Relaxed structures from a DFT study of amorphous Mo72Si18O10; melt-quenched

They can include metastable forms, forms that only their symmetry keeps from distorting, and reference structures, such as a clean host or a free molecule. Many lattices were held, and may come from another functional. Learned potentials proposed many of the starting structures, and made any amorphous part.

A cell of the glass (101 Mo, 14 O and 25 Si atoms), relaxed in PBEsol with its volume free:
140
Lattice="12.5756 0 0 0 12.5756 0 0 0 12.5756" pbc="T T T"
Mo 12.15 4.01 0.021
Si 12.27 0.242 0.316
Mo 8.877 6.046 0.33
Mo 3.889 7.521 0.331
Si 1.628 8.526 0.312
Mo 10.516 8.028 0.437
Si 4.785 5.148 0.554
Mo 5.287 0.326 0.721
Mo 10.1 1.434 0.66
Mo 1.123 10.885 0.846
Mo 10.683 10.878 0.757
Mo 2.614 4.157 0.869
Si 5.953 8.638 1.285
Mo 3.898 10.185 1.284
Mo 11.773 6.282 1.451
O 2.176 2.278 1.578
Mo 6.584 6.249 1.682
Si 7.638 1.293 1.763
Mo 5.515 3.003 1.845
Mo 8.04 3.734 1.794
O 0.698 4.111 1.755
Mo 6.671 10.948 1.786
Mo 0.11 2.135 1.965
Si 10.479 4.015 2.02
Mo 12.22 9.081 2.04
Mo 2.516 0.42 2.178
Mo 1.974 6.963 2.305
O 4.46 1.147 2.456
Mo 9.075 9.364 2.47
Mo 9.104 12.054 2.526
Mo 9.094 6.295 2.783
Mo 12.284 12.074 2.873
Mo 4.179 5.381 3.005
Mo 2.128 9.558 3.016
O 3.418 11.338 3.022
O 0.404 6.14 3.217
Mo 4.435 7.879 3.174
Mo 10.451 1.608 3.286
Mo 6.107 0.443 3.463
Mo 1.486 4.356 3.608
Mo 7.158 8.258 3.683
O 5.157 3.767 3.893
Mo 6.86 5.134 3.931
Mo 10.677 8.207 3.962
O 2.632 2.54 4.105
Mo 4.903 10.427 4.07
Mo 11.274 5.638 4.16
Mo 9.215 3.794 4.411
Si 0.065 10.031 4.375
Mo 0.883 1.453 4.473
Mo 7.469 10.842 4.52
Mo 10.281 11.078 4.533
Mo 6.599 2.496 4.639
Si 11.85 3.35 4.627
Mo 0.687 7.631 4.739
Mo 2.184 11.624 4.658
Si 8.522 0.553 4.77
Mo 2.889 6.212 5.245
Mo 5.757 6.979 5.316
Mo 4.005 1.506 5.529
Mo 8.984 6.568 5.485
Si 8.827 9.121 5.543
Mo 3.395 8.763 5.558
Mo 10.675 1.504 5.836
Mo 4.619 4.421 5.91
Mo 2.23 3.38 5.952
Mo 12.276 11.892 6.041
Mo 0.523 5.136 6.165
Mo 6.307 12.574 6.19
O 0.118 1.257 6.427
Mo 11.252 9.324 6.413
Mo 5.886 9.37 6.507
Mo 3.876 11.275 6.514
Mo 8.303 2.205 6.596
Si 11.36 6.859 6.554
Mo 7.554 4.78 6.678
Mo 1.308 10.066 6.715
Mo 10.527 4.222 6.805
Mo 2.041 0.798 7.011
Mo 9.661 11.938 7.193
Si 7.357 7.368 7.323
Mo 5.933 2.658 7.382
Mo 1.501 7.548 7.393
O 5.73 4.755 7.599
Mo 4.525 6.868 7.645
Si 7.369 10.908 7.679
Si 4.622 0.597 8.036
Mo 9.151 9.14 8.012
Si 0.527 3.359 8.129
Mo 2.556 5.282 8.103
Mo 3.398 2.746 8.204
Mo 9.519 6.088 8.287
Mo 3.557 9.113 8.338
Si 9.899 1.752 8.351
Mo 12.133 0.856 8.453
Mo 12.426 5.757 8.648
Mo 11.859 10.928 8.649
Mo 2.429 11.647 8.747
Mo 7.402 0.697 8.756
Mo 11.623 8.076 9.023
O 9.861 10.916 9.069
Mo 5.193 10.962 9.091
Mo 6.652 5.838 9.22
Mo 8.235 3.318 9.329
Mo 6.561 8.736 9.283
Si 1.199 9.479 9.254
Si 1.64 1.588 9.688
Mo 10.896 3.82 9.679
O 3.057 4.06 9.712
Mo 5.652 2.376 9.954
O 5.501 4.437 10.066
Mo 8.016 10.693 10.123
Mo 1.853 7.306 10.324
Mo 8.925 7.827 10.361
Si 4.428 7.854 10.36
Mo 3.822 0.636 10.52
Mo 1.205 4.29 10.507
Si 8.785 5.407 10.53
Si 9.273 1.4 10.751
Mo 0.886 11.912 10.786
Mo 10.733 11.936 10.815
Mo 3.921 5.411 10.866
Si 6.21 12.48 10.871
Mo 11.945 1.886 11
O 10.842 8.312 10.978
Mo 11.304 6.13 11.068
Mo 2.976 9.939 11.092
Mo 12.442 9.579 11.413
Mo 6.701 4.462 11.734
Mo 6.495 7.174 11.712
Mo 5.55 10.094 11.685
O 9.367 10.609 11.732
Mo 7.232 2.061 12.026
Mo 9.581 3.63 12.031
Mo 1.721 1.793 12.239
Si 4.326 2.645 12.169
Si 1.32 6.071 12.399
Mo 8.04 9.125 12.498
Si 3.006 12.093 12.46
Mo 8.082 12.056 12.475

A cell of the glass (101 Mo, 14 O and 25 Si atoms), relaxed in PBEsol with its volume free:
140
Lattice="12.6186 0 0 0 12.6186 0 0 0 12.6186" pbc="T T T"
Mo 2.62 1.598 0.056
Mo 0.373 0.205 0.24
Mo 11.547 4.761 0.359
Mo 6.888 12.502 0.393
Si 9.642 3.275 0.647
Mo 10.268 9.291 0.587
Mo 2.253 11.285 0.565
Mo 9.524 0.604 0.712
Mo 8.047 7.333 0.844
Mo 2.025 8.425 0.913
Mo 5.16 3.728 1.015
Si 4.244 9.963 1.015
O 9.504 11.105 1.142
Si 4.925 1.316 1.153
Mo 3.57 5.929 1.151
Mo 5.556 7.85 1.193
Si 10.734 6.843 1.322
Mo 7.84 9.922 1.5
Mo 0.799 5.951 1.568
Mo 0.842 2.609 1.686
Mo 7.583 2.679 1.903
Si 0.068 10.933 1.903
O 3.838 4.261 2.426
Mo 6.997 5.505 2.425
Mo 12.226 8.59 2.388
Mo 4.231 12.059 2.535
Mo 9.549 5.016 2.619
O 9.446 0.327 2.712
Si 12.104 0.579 2.658
Si 6.773 11.789 2.811
Mo 3.335 2.297 2.914
Mo 10.305 2.303 2.965
Si 12.075 4.238 2.957
Mo 9.452 7.869 3.131
Mo 2.205 9.949 3.071
Mo 10.071 10.931 3.109
Si 7.022 8.011 3.228
Si 1.986 7.311 3.298
Mo 5.261 9.721 3.269
Mo 1.87 12.565 3.366
Mo 5.926 1.529 3.458
Mo 2.165 4.725 3.519
Mo 4.582 6.889 3.485
Mo 5.306 4.115 3.962
Mo 0.814 2.226 4.223
Mo 12.286 6.357 4.236
Mo 8.31 0.638 4.359
Mo 8.028 10.182 4.376
Mo 8.038 3.513 4.472
Mo 12.336 11.272 4.471
Mo 7.205 6.102 4.898
Mo 10.712 8.968 4.937
Si 3.742 11.037 4.868
Si 9.887 6.186 4.986
Mo 10.768 3.871 5.14
Mo 0.639 8.57 5.095
Mo 3.648 0.888 5.188
Mo 11.174 1.035 5.163
Mo 3.219 8.642 5.171
Mo 6.029 11.783 5.253
Mo 5.832 8.52 5.453
Si 0.654 4.234 5.56
Mo 3.371 3.526 5.706
Si 4.86 5.9 5.767
Mo 2.302 6.154 5.906
Mo 6.159 1.858 6.003
Mo 8.694 8.033 6.15
Mo 9.888 11.612 6.064
Mo 1.73 11.087 6.232
Mo 1.345 1.34 6.452
Mo 8.916 1.95 6.467
Si 12.022 10.132 6.7
Mo 6.5 4.294 6.896
O 10.088 3.505 7.034
Mo 8.89 5.127 7.046
Si 7.361 9.828 6.988
Mo 12.588 6.081 7.153
Mo 7.573 12.241 7.25
Si 3.965 7.662 7.26
Mo 4.791 10.23 7.288
Mo 11.807 2.552 7.429
Mo 1.45 8.337 7.505
Mo 11.862 12.445 7.484
Mo 11.097 8.057 7.604
Mo 6.473 7.24 7.669
Si 5.233 0.179 7.821
Mo 4.07 2.426 7.808
Mo 1.659 3.952 7.926
Mo 2.74 0.008 8.108
Mo 4.314 5.266 8.132
Mo 9.738 10.316 8.262
O 0.893 2.09 8.361
O 12.127 4.551 8.42
Si 2.561 10.224 8.594
Mo 7.096 2.017 8.72
O 11.207 1.1 8.915
Mo 2.311 6.317 8.95
Mo 9.261 0.488 8.991
O 9.28 4.827 9.001
Mo 8.615 7.881 8.972
Mo 0.085 10.204 9.07
Mo 7.294 5.409 9.435
Mo 10.725 6.182 9.397
Mo 6.896 9.859 9.407
Si 5.506 3.688 9.55
Mo 4.32 8.338 9.563
Si 0.245 7.617 9.662
O 8.877 2.366 9.825
Mo 4.475 11.12 9.797
Si 3.624 1.108 10.184
Mo 11.529 12.08 10.241
Mo 6.563 12.588 10.181
O 11.851 2.994 10.253
Mo 1.088 1.947 10.384
Mo 3.003 3.621 10.395
Mo 0.149 4.862 10.369
Mo 10.701 8.959 10.385
Mo 1.86 11.934 10.607
Mo 10.024 3.863 10.784
Mo 6.399 7.506 10.779
Mo 2.092 9.117 10.822
Mo 8.761 11.425 10.784
Mo 4.638 5.544 11.146
O 8.333 4.927 11.168
Si 8.37 8.906 11.433
Mo 5.455 2.188 11.513
Mo 2.091 6.367 11.521
Mo 8.167 1.786 11.645
Mo 9.531 6.57 11.569
O 10.756 10.645 11.59
Mo 6.202 10.106 11.927
O 11.066 0.464 12.031
Si 4.027 7.963 11.981
Mo 0.077 10.075 12.033
Mo 11.798 2.37 12.148
Mo 12.324 7.416 12.105
Mo 4.414 12.122 12.104
Si 1.539 4.027 12.43
Mo 6.767 5.304 12.372
O 6.927 3.255 12.518

A cell of the glass (101 Mo, 14 O and 25 Si atoms), relaxed in PBEsol with its volume free:
140
Lattice="12.6151 0 0 0 12.6151 0 0 0 12.6151" pbc="T T T"
Mo 2.638 1.593 0.055
Mo 0.37 0.205 0.249
Mo 11.556 4.773 0.305
Mo 6.904 12.515 0.408
Mo 10.269 9.293 0.593
Mo 2.254 11.28 0.566
Si 9.681 3.271 0.707
Mo 9.55 0.615 0.777
Mo 8.046 7.321 0.839
Mo 2.034 8.414 0.903
Mo 5.171 3.723 1.015
Si 4.248 9.963 1.005
Mo 3.572 5.926 1.145
O 9.501 11.109 1.137
Si 4.939 1.316 1.153
Mo 5.543 7.843 1.175
Si 10.733 6.824 1.32
Mo 7.83 9.926 1.479
Mo 0.802 5.937 1.564
Mo 0.822 2.599 1.671
Mo 7.589 2.68 1.925
Si 0.064 10.927 1.902
O 3.848 4.26 2.421
Mo 6.996 5.502 2.424
Mo 12.237 8.574 2.357
Mo 4.221 12.059 2.529
Mo 9.543 5.01 2.646
Si 12.089 0.573 2.656
O 9.42 0.305 2.763
Si 6.759 11.775 2.823
Mo 3.335 2.298 2.902
Si 12.042 4.231 2.927
Mo 10.279 2.278 3.052
Mo 9.43 7.858 3.11
Mo 2.196 9.954 3.065
Mo 10.068 10.904 3.101
Si 6.996 7.999 3.204
Si 1.998 7.307 3.283
Mo 5.243 9.717 3.263
Mo 1.854 12.566 3.372
Mo 5.924 1.518 3.464
Mo 2.171 4.718 3.511
Mo 4.582 6.876 3.487
Mo 5.317 4.107 3.961
Mo 0.793 2.24 4.207
Mo 12.297 6.34 4.222
Mo 8.019 10.141 4.348
Mo 8.287 0.606 4.407
Mo 8.027 3.505 4.486
Mo 12.303 11.248 4.459
Mo 7.232 6.113 4.897
Mo 10.752 8.885 4.897
Si 3.733 11.05 4.861
Si 9.899 6.209 5
Mo 0.657 8.563 5.081
Mo 3.652 0.901 5.179
Mo 11.173 0.981 5.175
Mo 10.788 3.889 5.158
Mo 3.22 8.651 5.158
Mo 6.038 11.761 5.277
Mo 5.838 8.51 5.437
Si 0.676 4.237 5.56
Mo 3.38 3.532 5.701
Si 4.882 5.889 5.757
Mo 2.312 6.165 5.889
Mo 6.16 1.854 6.022
Mo 9.798 11.485 6.076
Mo 8.727 8.08 6.162
Mo 1.712 11.112 6.223
Mo 1.366 1.4 6.45
Mo 8.941 1.923 6.48
Si 12.011 10.115 6.68
Mo 6.509 4.291 6.895
O 10.09 3.505 7.035
Mo 8.9 5.129 7.045
Si 7.337 9.861 6.958
Mo 12.594 6.095 7.141
Si 3.979 7.657 7.236
Mo 4.734 10.22 7.282
Mo 7.546 12.256 7.32
Mo 11.812 2.554 7.43
Mo 11.817 12.433 7.434
Mo 1.475 8.358 7.5
Mo 6.484 7.25 7.647
Mo 11.095 8.067 7.612
Si 5.206 0.179 7.839
Mo 4.078 2.439 7.814
Mo 1.663 3.956 7.926
Mo 2.713 0.03 8.102
Mo 4.325 5.274 8.123
Mo 9.714 10.354 8.332
O 0.897 2.098 8.373
O 12.136 4.552 8.393
Si 2.525 10.258 8.609
Mo 7.097 2.037 8.738
O 11.231 1.096 8.899
Mo 2.327 6.329 8.941
Mo 9.272 0.542 8.993
O 9.287 4.826 9.001
Mo 8.616 7.897 8.975
Mo 0.048 10.209 9.064
Mo 7.307 5.423 9.433
Mo 10.723 6.184 9.38
Mo 6.871 9.854 9.384
Mo 4.306 8.344 9.544
Si 5.515 3.709 9.553
Si 0.251 7.61 9.64
O 8.865 2.401 9.845
Mo 4.469 11.122 9.8
Si 3.617 1.112 10.183
O 11.841 3.006 10.229
Mo 11.548 12.103 10.242
Mo 6.565 12.6 10.2
Mo 0.165 4.866 10.336
Mo 1.065 1.924 10.402
Mo 3.012 3.628 10.382
Mo 10.709 8.924 10.405
Mo 1.856 11.933 10.615
Mo 8.764 11.404 10.718
Mo 10.037 3.882 10.788
Mo 6.396 7.515 10.769
Mo 2.076 9.102 10.809
Mo 4.636 5.55 11.138
O 8.333 4.924 11.166
Si 8.362 8.911 11.437
Mo 5.454 2.203 11.507
Mo 2.076 6.354 11.519
Mo 9.522 6.572 11.56
O 10.748 10.636 11.576
Mo 8.212 1.787 11.682
Mo 6.199 10.118 11.912
Si 4.019 7.959 11.958
Mo 0.075 10.071 12.033
O 11.048 0.417 12.066
Mo 11.748 2.326 12.107
Mo 12.318 7.413 12.091
Mo 4.418 12.125 12.105
Si 1.52 3.999 12.404
Mo 6.767 5.294 12.365
O 6.942 3.247 12.514

A cell of the glass (101 Mo, 14 O and 25 Si atoms), relaxed in PBEsol with its volume free:
140
Lattice="12.5971 0 0 0 12.5971 0 0 0 12.5971" pbc="T T T"
Si 2.649 4.83 0.019
Mo 6.623 8.021 0.069
Mo 12.464 1.156 0.249
Mo 1.695 10.156 0.246
Mo 9.046 10.17 0.21
Mo 12.369 4.275 0.544
O 7.131 0.992 0.768
Si 0.937 6.482 0.759
O 10.996 7.378 0.811
O 12.505 9.321 0.845
Mo 4.362 11.609 0.751
Mo 8.974 7.199 0.904
Mo 8.057 2.787 0.979
Mo 11.753 11.293 0.969
Si 9.963 0.797 1.229
Mo 4.776 3.711 1.182
Mo 6.633 5.481 1.239
Mo 1.741 2.592 1.251
Mo 3.891 7.019 1.299
Si 3.739 1.291 1.353
Si 6.043 9.94 1.365
Mo 1.688 12.273 1.616
Mo 7.605 11.879 1.804
Mo 10.646 3.043 2.078
Mo 10.807 8.909 2.089
Si 8.845 4.912 2.272
Mo 11.326 5.998 2.343
Mo 3.536 9.667 2.332
Mo 5.987 1.292 2.454
Mo 2.241 5.032 2.502
Mo 1.055 8.104 2.583
Mo 5.796 7.783 2.713
Mo 8.087 9.326 2.792
Mo 9.868 11.411 2.756
Mo 11.899 0.815 2.942
O 1.58 10.089 2.904
O 2.019 3.081 3.211
Si 4.837 5.328 3.243
Mo 6.88 3.488 3.333
Mo 5.57 11.11 3.504
Mo 3.558 0.035 3.609
Mo 4.009 2.736 3.589
Mo 0.078 3.561 3.581
Mo 8.874 7.119 3.58
O 1.192 12.587 3.647
Mo 12.424 10.871 3.666
Mo 8.835 1.384 3.761
Mo 3.124 7.253 3.863
Si 0.544 5.929 4.213
Mo 11.681 8.046 4.329
Mo 9.973 4.184 4.352
Si 4.716 9.081 4.623
Si 10.106 9.839 4.676
Mo 2.25 9.829 4.839
Mo 8.097 11.417 4.8
Mo 6.154 0.875 4.946
Si 7.816 5.306 5.021
Si 10.596 12.346 5.021
Mo 5.691 6.768 5.239
O 0.345 2.63 5.398
O 3.405 3.456 5.427
O 6.198 11.439 5.494
Mo 10.926 2.204 5.631
Mo 5.41 4.014 5.577
Mo 2.814 5.403 5.566
Mo 1.583 12.239 5.641
Mo 10.611 6.309 5.725
Mo 8.482 8.207 5.756
O 6.574 8.686 5.792
Si 3.616 1.137 5.897
Mo 7.885 2.884 5.9
Mo 1.012 7.711 5.901
Mo 4.245 11.178 6.064
Mo 12.284 10.49 6.22
Mo 12.416 4.445 6.305
Mo 3.542 8.063 6.593
Mo 8.554 0.615 6.757
Mo 9.582 10.605 7.035
Mo 1.011 1.809 7.123
Mo 9.661 4.47 7.106
Mo 11.122 8.456 7.117
Mo 11.247 0.265 7.39
Mo 5.683 1.478 7.351
Mo 7.21 5.444 7.356
Mo 3.303 3.179 7.486
Mo 4.496 5.848 7.549
Mo 1.925 9.965 7.545
Mo 6.086 8.143 7.623
O 0.329 7.449 7.826
Mo 1.852 6.05 7.959
Mo 6.437 11.305 8.118
O 8.01 10.087 8.207
Si 0.928 12.097 8.193
Mo 3.389 12.552 8.183
Mo 8.864 7.12 8.25
Si 4.275 9.996 8.324
O 9.517 12.176 8.302
Mo 11.029 2.999 8.548
Si 5.593 3.843 8.51
Mo 7.922 2.856 8.55
Mo 11.579 6.01 8.568
Mo 0.864 3.888 8.849
O 7.241 7.936 9.321
Mo 11.889 10.613 9.259
Si 2.245 1.829 9.422
Mo 3.527 7.699 9.41
Mo 9.531 1.12 9.546
Mo 6.1 6.183 9.625
Mo 0.553 8.327 9.619
Si 10.585 8.404 9.559
Mo 6.882 0.454 9.677
Mo 4.718 1.834 9.705
Mo 9.124 5.134 9.785
Mo 12.411 1.07 9.892
Mo 3.491 4.654 9.897
Mo 8.891 10.77 9.969
Mo 5.698 9.082 10.158
Mo 2.407 10.262 10.174
Mo 4.641 11.669 10.388
Si 11.544 4.462 10.625
Mo 1.094 5.937 10.854
Mo 8.595 8.314 10.933
Si 8.248 2.854 11.02
Mo 6.044 3.948 11.193
Mo 1.129 3.088 11.258
Si 0.518 11.663 11.283
Si 10.724 12.103 11.317
Mo 11.188 6.802 11.469
Mo 10.625 2.325 11.647
Si 7.607 5.943 11.624
Mo 4.677 6.406 11.626
Si 2.257 7.965 11.619
Mo 6.754 10.853 11.621
Mo 2.553 0.512 11.656
Mo 11.288 9.545 11.652
Si 3.638 2.791 11.754
Mo 8.396 0.348 11.884
Mo 5.534 1.119 12.155
Mo 4.216 9.314 12.155
Mo 9.629 4.691 12.511

A cell of the glass (101 Mo, 14 O and 25 Si atoms), relaxed in PBEsol with its volume free:
140
Lattice="12.5867 0 0 0 12.5867 0 0 0 12.5867" pbc="T T T"
Mo 6.676 8.054 0.149
Mo 12.433 1.141 0.245
Mo 1.728 10.178 0.191
Mo 9.084 10.217 0.196
Mo 12.306 4.195 0.536
Si 0.899 6.385 0.684
O 7.145 1.006 0.789
O 11.015 7.37 0.761
O 12.539 9.312 0.779
Mo 4.359 11.61 0.787
Mo 7.995 2.831 0.97
Mo 8.991 7.213 0.956
Mo 11.752 11.286 0.957
Mo 1.744 2.611 1.249
Mo 4.792 3.71 1.197
Mo 6.623 5.472 1.219
Si 9.945 0.76 1.257
Si 3.744 1.306 1.347
Mo 3.976 7.009 1.342
Si 6.012 9.931 1.477
Mo 1.702 12.279 1.627
Mo 7.604 11.875 1.826
Mo 10.558 3.046 2.093
Mo 10.877 8.901 2.075
Si 8.814 5 2.3
Mo 11.39 6.011 2.309
Mo 1.176 8.087 2.357
Mo 3.561 9.675 2.37
Mo 5.978 1.261 2.468
Mo 2.254 5.061 2.473
Mo 5.83 7.755 2.797
Mo 8.122 9.284 2.763
O 1.577 10.103 2.795
Mo 9.854 11.364 2.796
Mo 11.887 0.852 2.949
O 2.037 3.115 3.204
Mo 6.922 3.503 3.348
Si 4.889 5.313 3.281
Mo 0.066 3.529 3.54
Mo 3.552 0.073 3.621
Mo 4.015 2.731 3.595
Mo 12.401 10.91 3.607
Mo 5.614 11.154 3.595
O 1.243 0.006 3.652
Mo 8.828 1.386 3.748
Mo 9.223 7.23 3.662
Mo 3.149 7.245 3.874
Si 0.583 5.913 4.196
Mo 10.002 4.249 4.335
Mo 12.023 8.233 4.252
Si 4.656 9.118 4.647
Si 10.021 9.651 4.691
Mo 2.06 9.659 4.773
Mo 8.071 11.467 4.786
Mo 6.154 0.939 4.964
Si 7.84 5.416 4.969
Si 10.578 12.297 5.027
Mo 5.567 6.798 5.341
O 0.349 2.618 5.364
O 3.415 3.447 5.435
Mo 10.906 2.205 5.575
Mo 5.435 4.012 5.589
Mo 2.828 5.393 5.57
Mo 10.784 6.381 5.614
O 6.149 11.506 5.635
Mo 1.583 12.187 5.637
O 6.467 8.71 5.718
Mo 8.332 8.009 5.806
Si 3.591 1.166 5.925
Mo 7.932 2.956 5.904
Mo 1.013 7.552 6.029
Mo 4.099 11.132 6.017
Mo 12.271 10.455 6.207
Mo 12.488 4.423 6.307
Mo 3.512 8.098 6.63
Mo 8.566 0.622 6.721
Mo 0.97 1.783 7.093
Mo 9.699 4.555 7.068
Mo 11.148 8.388 7.104
Mo 9.564 10.392 7.105
Mo 7.176 5.464 7.311
Mo 11.24 0.22 7.364
Mo 5.687 1.541 7.352
Mo 3.278 3.21 7.503
Mo 4.484 5.867 7.565
Mo 6.17 8.288 7.65
Mo 1.868 9.94 7.553
O 0.328 7.407 7.946
Mo 6.313 11.353 7.895
Mo 1.879 6.014 8.046
O 7.752 9.976 8.007
Mo 8.869 7.131 8.23
Si 0.937 12.1 8.215
O 9.483 12.104 8.225
Mo 3.396 12.518 8.181
Si 4.243 9.984 8.334
Mo 7.855 2.855 8.519
Mo 10.938 2.967 8.472
Si 5.565 3.874 8.538
Mo 11.553 5.963 8.575
Mo 0.809 3.82 8.841
Mo 11.877 10.611 9.228
O 7.249 7.918 9.341
Si 2.228 1.793 9.396
Mo 3.538 7.721 9.423
Mo 9.469 1.034 9.504
Si 10.552 8.443 9.529
Mo 6.092 6.215 9.595
Mo 6.845 0.393 9.657
Mo 4.728 1.834 9.703
Mo 0.564 8.363 9.706
Mo 9.052 5.063 9.753
Mo 12.353 1.093 9.884
Mo 3.485 4.678 9.93
Mo 8.738 10.734 9.85
Mo 5.776 9.153 10.186
Mo 2.39 10.24 10.191
Mo 4.677 11.656 10.363
Si 11.487 4.387 10.608
Mo 1.051 5.892 10.831
Mo 8.588 8.353 10.941
Si 8.2 2.789 10.981
Mo 6.071 3.982 11.19
Mo 1.155 3.083 11.257
Si 0.496 11.68 11.258
Si 10.657 12.016 11.256
Mo 11.104 6.758 11.405
Mo 2.554 0.518 11.637
Mo 10.562 2.256 11.638
Si 7.611 6 11.602
Mo 4.734 6.461 11.632
Mo 11.283 9.511 11.633
Si 2.281 7.902 11.672
Mo 6.697 10.862 11.743
Si 3.664 2.792 11.751
Mo 8.379 0.32 11.885
Mo 5.555 1.124 12.155
Mo 4.242 9.288 12.17
Mo 9.556 4.665 12.493
Si 2.7 4.852 12.583
